compound & space group & functional & Curie–Weiss temperature [K] \\
\hline
Ba2CeFeO6 & Fm-3m & DFT-r2SCAN & 283 \\